DFT results

compound, symmetry, method, formation energy from the elements [eV per atom], observed
Hg2Sb2O7, Fd-3m, r2SCAN+rVV10, -1.25, -
Bi₂CuFeO₆ (bismuth copper iron oxide), R3, r2SCAN+U, -1.27, -
Sr2VN3, C2/c, r2SCAN, -1.35, -
intermetallic Sc₂Zn, I4/mmm, vdW-DF3-opt2, -0.24, -
PdSi₆₄ (palladium silicide), P4̄3m, r2SCAN, 0.01, -
GaAlP2, P-4m2, B3LYP, -0.75, -
intermetallic La₄Ga₂Sn₅, C2/m, r2SCAN, -0.62, -
Ba2InNbO6, Fm-3m, r2SCAN, -2.91, -
intermetallic FeIr₂, Immm, r2SCAN, -0.05, -
MgTa₂O₆ (magnesium tantalum oxide), Pbcn, HSE06, -2.97, -
SnCdAsP, Cc, r2SCAN, -0.19, -
rock-salt TaC, Fm3̄m, r2SCAN, -0.68, formation enthalpy = -0.737 eV/atom (cubic face-centered)
BiSb₃Se₆, R3m, HSE06+D3, -0.30, -
BaAs (barium arsenide), P6̄2m, r2SCAN, -1.30, -
HgCuAgSiSe₄, I4̄, r2SCAN, -0.33, -
Sr4RhPd, C2/c, r2SCAN, -0.33, -
ZnTe (zinc telluride), F4̄3m, PBE0, -0.63, "formation enthalpy = -120.5 kJ/mol (zincblende, 298 K)"
LaGaTe₂ (lanthanum gallium telluride), P2₁/m, r2SCAN, -1.25, -
intermetallic Ac₂Ag₅Zn₅, Pmmm, r2SCAN, -0.25, -
SrRhAs₂ (strontium rhodium arsenide), Cmcm, r2SCAN, -0.91, -
Ag2HgSiSe3S, Pmn21, r2SCAN+rVV10, -0.33, -
intermetallic Sr₃Ag₄Ga₄, Immm, LDA, -0.37, -
MgNiSi₂ (magnesium nickel silicide), Cmcm, r2SCAN, -0.30, -
CuCd₂GaS₄ (copper cadmium gallium sulfide), I4̄, HSE06, -0.74, -